When gaseous Rh(CO)(NO) (name: carbonyl(nitrosyl)rhodium) is calculated with ωB97M-V//ωB97X-D3(BJ) (remark: not checked against measurements; unsure, as CCSD(T) disagrees; the double hybrid and the other functionals disagree), the adiabatic ionization energy is 8.10 eV. When the aqueous oxidation of the Si-Si bond of SiH-Si across the dimer of a nine-atom cage cut from Si(100) and capped with H (a cluster model of silicon) by H2O2 (stepwise oxidative pathway, 1 M etchant, 3 added explicit waters) is calculated with PBE0-D3(BJ)/SMD//B3LYP-D4 (remark: this method missed its lab check), the Gibbs energy of the reactant complex relative to the separated reactants (25 °C) is 26.5 kJ/mol, the Gibbs energy of the intermediate relative to the separated reactants (with the bond whole, 25 °C) is 104.7 kJ/mol, the Gibbs energy of the second transition state relative to the separated reactants (Si-O forms, Si-Si breaks and O-O breaks, 25 °C) is 113.5 kJ/mol and the Gibbs energy of the product complex relative to the separated reactants (25 °C) is -426.6 kJ/mol. When the gas-phase dissociative electron attachment e⁻ + AlBr3(PMe3) → AlBr2(PMe3) + Br⁻ is calculated with ωB97M-V//ωB97X-D3(BJ) (remark: not checked against measurements), the thermochemical threshold energy at 0 K is 1.32 eV. When the reaction OH* + EtOH → OEt* + H2O (EtOH = ethanol) on Cu2O(100) with 5.6 bridging OH per nm² (a model of copper's native oxide) (1.43 nm² cell, gas at 10 Pa) is calculated with transition-state theory on r²SCAN+rVV10 (remark: this method missed its lab check on sticking probabilities; a lower path may exist), the log10 of the net rate per site in s⁻¹, ignoring competing reactions (150 °C) is -0.2, the log10 of the net rate per site in s⁻¹, ignoring competing reactions (250 °C) is -0.2, the log10 of the net rate per site in s⁻¹, ignoring competing reactions (350 °C) is -0.2 and the log10 of the net rate per site in s⁻¹, ignoring competing reactions (450 °C) is -0.1. We ran ωB97M-V//ωB97X-D3(BJ) on the gas-phase dissociative electron attachment e⁻ + TaEtCl → TaEt⁻ + Cl (remark: not checked against measurements; a ground state's spin is unsure) and found that its thermochemical threshold energy at 0 K is 4.73 eV. We ran r²SCAN on migration of the Al vacancy in RuAl (Pm-3m) (native-atom diffusion, not impurity diffusion) (remark: not checked against measurements; a structure wasn't relaxed in its final electronic state; activation energies built on it missed their lab check) and found that its migration barrier (in all three dimensions) is 3.33 eV. When the reaction SiHCl3(g) → SiHCl2* + Cl* (dissociative adsorption; SiHCl2 goes to the C atom and Cl to the Si atom) at the two atoms of one dimer (bare Si and bare C) on otherwise H-covered Si(001) with a (2×1) reconstruction (2.36 nm² surface cell) is calculated with HSE06-D3(BJ)//r²SCAN+rVV10 (remark: not checked against measurements), the adsorption energy before reaction (negative if bound) is -0.56 eV and the reaction energy (from the separated reactants to the product) is -2.84 eV. When C on O's site next to interstitial H in beta-Ga2O3 (C2/m) (charge 0, spin 1/2, on the O site with 3 Ga at a mean 1.91 Å, about Cs symmetry, nucleus: O with 3 Ga at 1.84 to 1.94 Å, 3.0 Å from the atom with the most spin, mean of 2 alike) is calculated with HSE06 (remark: this charge is never the stable one), the principal ¹⁷O hyperfine value (smallest in size) is -4.32 MHz, the principal ¹⁷O hyperfine value (middle in size) is -4.40 MHz, the principal ¹⁷O hyperfine value (largest in size) is -12.5 MHz and the core-polarization part of the isotropic ¹⁷O hyperfine coupling is 1.91 MHz. When an O atom (bonded to C, and to Zr of the surface) of intact adsorbed acetic acid on hydroxylated monoclinic ZrO2(-111), with 4.5 bridging OH per nm² (coverage 0.75 per nm²) is calculated with r²SCAN+rVV10 (remark: at best metastable, as a reacted form is lower; a bond of the surface opens), the bond length O-C is 1.24 Å, the bond length O-Zr (to the surface) is 2.22 Å and the height above the adsorbate-free surface's top heavy atom is 0.7 Å. When Mg on Si's site next to interstitial H in α-quartz SiO2 (P3221) (net spin 1 μB at charge 0 and 0 μB at charge -1) is calculated with HSE06, the mass-weighted displacement ΔQ between the charge states (0/-1) is 4.62 amu^½ Å and the largest displacement of an atom between the charge states (0/-1) is 0.64 Å. We ran HSE06 (relaxed in HSE06) on interstitial N2 in amorphous In-Zn-O (In:Zn = 1:3) (relative to gas-phase N2 with the Fermi level at the bottom of the conduction band, in the configuration beside a void that for defect charge 0 is molecular N2, one nitrogen atom bonded to no metal and the other to zinc at 2.26 Å) (remark: a learned potential made the glass; not checked against measurements; without dispersion; one site in one model; includes a lasting rearrangement of the glass) and found that its formation energy (charge 0) is 2.25 eV. When the surface reaction cyclo[CCCHCHCH](a) → CCHCHCHC(a) on the Mo(110) facet is calculated with rev-vdW-DF2 (remark: not checked against measurements), the reaction energy (each species adsorbed separately) is -0.43 eV. When the ligand exchange reaction [Ni(H2O)6]²⁺ + NH3 → [Ni(NH3)(H2O)5]²⁺ + H2O in water is calculated with PBE0-D3(BJ)/SMD//B3LYP-D4 with no outer waters (remark: the same calculation in ωB97M-V/SMD missed its lab check; the method's mean absolute error on like measurements is 8.8 log units), the log10 of the binding constant at 25 °C is 7.5. We ran rev-vdW-DF2 on the dissociation of adsorbed C2H2 into adsorbed CHC and H on the Al/Ir-terminated IrAl(110) surface (remark: this method missed its lab check) and found that its activation barrier from the adsorbed reactant is 1.67 eV and its energy of the transition state relative to the gas-phase reactant is -1.08 eV. We ran RPBE//r²SCAN+rVV10 on the etch step (*Si)2(*SiH)Si(NH2) + HF(g) → (*Si)2SiF(NH2) + *SiH2 (HF breaking the Si-Si dimer bond) on hydrogen-passivated Si(100)-2×1 surface with one hydrogen atom on each dimer atom (1.18 nm² surface cell) (remark: not checked against measurements) and found that its adsorption energy before reaction (negative if bound) is -0.28 eV and its reaction energy (from the separated reactants to the product) is -0.86 eV. We ran ωB97M-V//ωB97X-D3(BJ) on dissociative electron capture by gaseous CHBr2 to give CHBr⁻ and atomic bromine (remark: not checked against measurements) and found that its thermochemical threshold energy at 0 K is 1.48 eV. We ran CCSD(T)//ωB97X-D3(BJ) on electron-attachment-induced dissociation of gaseous IrO into O⁻ and a neutral iridium atom (remark: not checked against measurements; some of this molecule's thresholds have a large triples correction; includes a large, rough spin-orbit shift; a ground state's spin is unsure) and found that its thermochemical threshold energy at 0 K is 3.24 eV. We ran r²SCAN-D4//rev-vdW-DF2 on solid Ti(C8H11)Br3 (C8H11 has SMILES Cc1cc[c-](C)c1C) (molecular solid, space group: P-1, formula units per primitive cell: 2) (remark: the same calculation in rev-vdW-DF2 missed its lab check on differences between like compounds; melting and decomposition are ignored; this method overstates metal-organics' vapor pressures, on average over tenfold) and found that its log10 of the vapor pressure in Pa (25 °C) is 0.4, its log10 of the vapor pressure in Pa (75 °C) is 2.6, its log10 of the vapor pressure in Pa (125 °C) is 4.2, its log10 of the vapor pressure in Pa (175 °C) is 5.5 and its sublimation temperature at a vapor pressure of 1 Torr is 336 K. We ran DD-PBE0 on r²SCAN+rVV10 geometries on perovskite BaTiO3 with 1 Al for Ti and 1 F for O in 8 formula units (lowest arrangement found, stress-free, space group Cm) (remark: not checked against measurements) and found that its calculated band gap is 3.4 eV. We ran GGA-PBEsol on Hf0.5Zr0.5O2, tetragonal, S.G. P42/nmc, cation sites 3.12% In and 3.12% Ta (zero stress, one Hf15Zr15InTaO64 special quasirandom structure (SQS)) (remark: not checked against measurements; the cell is held, and may deform if free) and found that its mean optical permittivity is 5.39. We ran PBE0-D3(BJ) on the gas-phase reaction InMe2(NMe2) → InHMe2 + MeN=CH2 and found that its magnitude of the transition state's imaginary frequency is 691 cm-1, its C-H distance in the transition state (breaking bond) is 1.702 Å, its In-N distance in the transition state (breaking bond) is 2.329 Å and its In-H distance in the transition state (forming bond) is 1.915 Å. We ran r²SCAN on an O atom (bonded to 2 Ga and 1 Zn; 3.56 Å from the defect) at interstitial H (charge -1; as a hydroxyl; nearest metals Ga at 2.4 Å, In at 2.5 Å, Zn at 2.5 Å, In at 2.8 Å and In at 2.8 Å) in a-InGaZnO4 obtained at a quenching rate of 270 K ps⁻¹ (remark: not checked against measurements; a learned potential made the glass; metals trap two of the electrons, and in HSE06 such forms are almost never as stable as charge +1; includes a lasting rearrangement of the glass; without the cell's charged background, about 0.2 eV higher per unit of positive charge; with the core hole its sign may differ) and found that its initial-state O 1s binding-energy shift (relative to its element's mean in the defect-free film) is 0.10 eV and its initial-state O 1s binding-energy shift (relative to the same atom without the defect) is -0.16 eV. We ran CCSD(T)//ωB97X-D3(BJ) on O⁻ formation from gaseous Nb(O)H2 by electron-induced ion-pair dissociation, leaving a rearranged NbH2⁺ fragment (remark: not checked against measurements; some of this molecule's thresholds have a large triples correction) and found that its thermochemical threshold energy at 0 K is 13.67 eV. We ran r²SCAN on HSE06 geometries on v_O–Al_Ti in anatase (TiO2) (charge +2, spin 1/2, about C1 symmetry, nucleus: O with 3 Ti at 2.05 to 2.23 Å, with the most spin) (remark: the defect's images may have set the spin's place) and found that its quadrupole coupling eQVzz/h of ¹⁷O is -13.1 MHz and its net spin on the atom (in its Voronoi cell) is 0.813 electrons.